Simulation summary

compound  space group  functional  formation energy referenced to the P42/mnm phases of TiO2 and HfO2 [meV per atom]
ordered Hf0.5Ti0.5O2  I41md  TM  17.46